Calculated properties

r2SCAN meta-GGA predicts that a (10-13)-oriented surface of hexagonal SmNiP in P63/mmc, hexagonal (nonmagnetic calculation) has a surface energy per unit area of 1.53 J/m².
r2SCAN meta-GGA gives TbRh2Si2 in I4/mmm a shear modulus of 97 GPa and a tensile modulus of 244 GPa.
HSE06 hybrid DFT predicts that rhombohedral ordered Ba0.2Sr0.8O in R-3m, rhombohedral has a calculated electronic band gap of 4.20 eV.
r2SCAN meta-GGA gives CoGa7Al24N32 in Cm an average volume per atom of 10.7 Å3/atom.
r2SCAN meta-GGA gives monoclinic In2GeS4 in C2/m, monoclinic an enthalpy of formation of -0.55 eV per atom.
HSE06 hybrid DFT gives triclinic Lu2ZrO5 in P-1, triclinic a calculated smallest direct gap of 5.55 eV.
HSE06 hybrid DFT predicts that monoclinic LiGaSi2O6 in C2/c, monoclinic has a calculated smallest direct gap of 6.62 eV, a calculated energy gap including spin-orbit interaction of 6.48 eV, a ρ of 3.72 g/cm³ and an energy relative to competing phases of 39 meV atom⁻¹.
r2SCAN meta-GGA predicts that a single calcium impurity atom in Ta4AlC3 MAX phase has an E_sol(Ca) of 0.23 eV, a solution enthalpy ΔH_sol of Ca at the solid solubility limit of 1.00 eV and a Ca-induced volume change per dopant atom of 5.6 Å3.